First-principles data

Q: What does r²SCAN give for Na2Y2O(BO3)2 [P2_1/c]?
A: The nearest neighbours (B–O) is 1.35 Å, the nearest neighbours (Y–O) is 2.24 Å and the nearest neighbours (Na–O) is 2.31 Å.

Q: What does r²SCAN give for CmMnAsO [P4/nmm]?
A: The nearest neighbours (Cm–O) is 2.32 Å and the nearest neighbours (Mn–As) is 2.53 Å.

Task: estimate the r²SCAN result for MgZrRhGa [F-43m].
Answer: nearest neighbours (Mg–Ga) 2.81 Å and nearest neighbours (Zr–Rh) 2.81 Å

Q: What does r2SCAN+rVV10 give for KNa2AcI6 [R3]?
A: The nearest neighbours (Na–I) is 3.15 Å, the nearest neighbours (Ac–I) is 3.27 Å and the nearest neighbours (K–I) is 3.41 Å.

Q: What does r2SCAN+U give for K2Cu3(SeO3)4 [P-1]?
A: The nearest neighbours (Se–O) is 1.65 Å, the nearest neighbours (Cu–O) is 1.93 Å and the nearest neighbours (K–O) is 2.73 Å.

Task: estimate the r²SCAN result for V5Fe6Ni [Immm].
Answer: nearest neighbours (V–Fe) 2.48 Å and nearest neighbours (Fe–Ni) 2.55 Å

Q: What does r2SCAN+U+rVV10 give for Cr2AmF12 [P-1]?
A: The nearest neighbours (Cr–F) is 1.71 Å and the nearest neighbours (Am–F) is 2.15 Å.

Task: estimate the r²SCAN result for Li5InSe4 [Pmmn].
Answer: nearest neighbours (Li–Se) 2.52 Å and nearest neighbours (In–Se) 2.57 Å

Task: estimate the r2SCAN+U result for K2InPuBr6 [P2_1/c].
Answer: nearest neighbours (Pu–Br) 2.88 Å, nearest neighbours (In–Br) 3.22 Å and nearest neighbours (K–Br) 3.31 Å

Task: estimate the r2SCAN+U result for Li2CuCoF6 [P2_1/c].
Answer: nearest neighbours (Cu–F) 1.89 Å, nearest neighbours (Li–F) 1.89 Å and nearest neighbours (Co–F) 2.02 Å

Task: estimate the r²SCAN result for Ba6NiPdAu2 [R3].
Answer: nearest neighbours (Ba–Ni) 3.13 Å, nearest neighbours (Ba–Pd) 3.20 Å and nearest neighbours (Ba–Au) 3.29 Å

Task: estimate the r²SCAN result for ScTi2GaC [P4/mmm].
Answer: nearest neighbours (Ti–C) 2.09 Å, nearest neighbours (Sc–C) 2.19 Å and nearest neighbours (Sc–Ga) 2.96 Å

Task: estimate the r2SCAN+rVV10 result for K3EuP2S8 [P2_1].
Answer: nearest neighbours (P–S) 2.01 Å, nearest neighbours (Eu–S) 2.89 Å and nearest neighbours (K–S) 3.14 Å

Q: What does r²SCAN give for Zr2Zn2GaAl [P-6m2]?
A: The nearest neighbours (Zn–Al) is 2.48 Å, the nearest neighbours (Zn–Ga) is 2.48 Å and the nearest neighbours (Zr–Zn) is 2.96 Å.

Task: estimate the r²SCAN result for Ti2Fe2CoRhAl2 [P-4m2].
Answer: nearest neighbours (Ti–Co) 2.51 Å, nearest neighbours (Ti–Fe) 2.51 Å, nearest neighbours (Fe–Al) 2.52 Å and nearest neighbours (Rh–Al) 2.54 Å

Task: estimate the r²SCAN result for PdAu3 [I4/mmm].
Answer: nearest neighbours (Au–Au) 2.86 Å and nearest neighbours (Pd–Au) 2.86 Å

Task: estimate the r²SCAN result for LaYRu2Si4 [Pm].
Answer: nearest neighbours (Ru–Si) 2.35 Å, nearest neighbours (Y–Si) 2.93 Å and nearest neighbours (La–Si) 3.04 Å

Q: What does r2SCAN+rVV10 give for C8H11ClCuN2O3S [P-1]?
A: The nearest neighbours (N–H) is 1.02 Å, the nearest neighbours (H–C) is 1.08 Å, the nearest neighbours (N–C) is 1.34 Å, the nearest neighbours (O–S) is 1.45 Å, the nearest neighbours (Cu–O) is 1.98 Å and the nearest neighbours (Cu–Cl) is 2.29 Å.

Q: What does r²SCAN give for Na2ZnGaF8 [Cmmm]?
A: The nearest neighbours (Ga–F) is 1.82 Å, the nearest neighbours (Zn–F) is 1.82 Å and the nearest neighbours (Na–F) is 2.19 Å.

Task: estimate the r²SCAN result for Ag2PbCdF6 [P2_1/c].
Answer: nearest neighbours (Cd–F) 2.21 Å, nearest neighbours (Ag–F) 2.38 Å and nearest neighbours (Pb–F) 2.41 Å

Q: What does r2SCAN+rVV10 give for YSnBr5 [P2_1/m]?
A: The nearest neighbours (Y–Br) is 2.76 Å and the nearest neighbours (Sn–Br) is 2.86 Å.

Task: estimate the r²SCAN result for Mg2Rh4GaSi [P4/mmm].
Answer: nearest neighbours (Mg–Rh) 2.57 Å, nearest neighbours (Rh–Si) 2.57 Å and nearest neighbours (Rh–Ga) 2.63 Å

Task: estimate the r²SCAN result for FeIr3 [P4/mmm].
Answer: nearest neighbours (Fe–Ir) 2.63 Å and nearest neighbours (Ir–Ir) 2.72 Å

Q: What does r²SCAN give for Ca3Pd6Bi5 [Immm]?
A: The nearest neighbours (Pd–Bi) is 2.75 Å and the nearest neighbours (Ca–Pd) is 3.02 Å.

Task: estimate the r2SCAN+U result for Sr2UPuO6 [P2_1/c].
Answer: nearest neighbours (U–O) 2.16 Å, nearest neighbours (Pu–O) 2.32 Å and nearest neighbours (Sr–O) 2.50 Å

Task: estimate the r²SCAN result for Ba2Ag3Ge [Pmm2].
Answer: nearest neighbours (Ag–Ge) 2.60 Å, nearest neighbours (Ag–Ag) 2.80 Å, nearest neighbours (Ba–Ag) 3.41 Å and nearest neighbours (Ba–Ge) 3.42 Å

Q: What does r2SCAN+rVV10 give for H2Si2O3 [R-3]?
A: The nearest neighbours (H–Si) is 1.46 Å and the nearest neighbours (Si–O) is 1.62 Å.

Task: estimate the r2SCAN+rVV10 result for Ag2MgSbSe4 [I-4].
Answer: nearest neighbours (Mg–Se) 2.57 Å, nearest neighbours (Ag–Se) 2.63 Å and nearest neighbours (Sb–Se) 2.65 Å

Task: estimate the r2SCAN+rVV10 result for Rb2EuBr4 [Pbam].
Answer: nearest neighbours (Eu–Br) 2.97 Å and nearest neighbours (Rb–Br) 3.36 Å

Q: What does r²SCAN give for Au8Ga3 [Cmmm]?
A: The nearest neighbours (Au–Ga) is 2.58 Å.

Task: estimate the r2SCAN+rVV10 result for C16H12Br2F2S2 [P-1].
Answer: nearest neighbours (C–H) 1.08 Å, nearest neighbours (C–F) 1.35 Å, nearest neighbours (C–C) 1.38 Å, nearest neighbours (C–S) 1.82 Å and nearest neighbours (C–Br) 1.91 Å

Task: estimate the r²SCAN result for Ho3Pt2Ga9 [Immm].
Answer: nearest neighbours (Ga–Ga) 2.48 Å, nearest neighbours (Pt–Ga) 2.53 Å and nearest neighbours (Ho–Ga) 3.00 Å